Calculated properties

PBEsol ΔSCF on r2SCAN+rVV10 geometries run on pristine iridium (111) substrate, C atom (in C6H18N3Sn; bonded to 3 H and N; one of 6 alike) of reacted Sn(NMe2)4 (split into C6H18N3Sn (on Ir) and C2H6N (on Ir)), coverage = 0.98/nm2 (remark: not checked against measurements; other products may be lower) finished: core-level C 1s binding-energy shift (relative to C bonded to 3 H and N in gaseous Sn(NMe2)4, after adding the adsorbate-free surface's work function) = -0.07 eV
HSE06 on r2SCAN geometries run on F-43m InP containing 7.3×10²⁰ cm⁻³ of Te_P defects (3.7% of P sites), neutral dopants in a periodic supercell, lattice constants fixed at the undoped r2SCAN+rVV10 values, without SOC (remark: not checked against measurements; the sampled k-points may miss some valleys) finished: Fermi level above the conduction band edge = 0.995 eV
r2SCAN+rVV10 run on amorphous SiO₂ with 4.1 OH per 100 Å² of surface, reaction CF3COOH → O2CCF3* + H* (opening one of the surface's Si-O bonds), 1.45 nm² supercell (remark: one patch of a glass that a learned potential made; the slab has a lower form) finished: H-O distance at the transition state (a bond that the reaction forms) = 1.03 Å, O-Si distance at the transition state (a bond that the reaction forms) = 1.77 Å, O-H distance at the transition state (a bond that the reaction breaks) = 1.47 Å, O-Si distance at the transition state (a bond that the reaction breaks) = 1.97 Å, lower bound on the transition state's imaginary frequency = 30 cm-1
LAK on r2SCAN geometries run on amorphous indium zinc oxide with an atomic In:Zn ratio of 1:3, Zn atom (neighbours O at 1.91, 1.92 and 2.00 Å; nearest metal Zn at 3.00 Å; 2.01 Å from the defect) at an O vacancy (charge +1; the missing O was bonded to 1 In and 3 Zn; nearest metals Zn at 1.9 Å, Zn at 2.0 Å, Zn at 2.4 Å, In at 2.6 Å and Zn at 3.1 Å) (remark: not checked against measurements; a learned potential made the glass; it may ionize in a larger cell; the isotropic part lacks core polarization; this form is never the stable one in HSE06) finished: isotropic ⁶⁷Zn hyperfine coupling = 129 MHz, principal ⁶⁷Zn hyperfine value (smallest in size) = 120 MHz, principal ⁶⁷Zn hyperfine value (middle in size) = 123 MHz, principal ⁶⁷Zn hyperfine value (largest in size) = 144 MHz